Formula; Space group; Theory; Magnetic moment per atom [μ_B/atom]
C6 Hf5 Sc1; No. 123; r²SCAN; 0.00
Sb2TeO8; P21/c; r2SCAN+rVV10; 0.00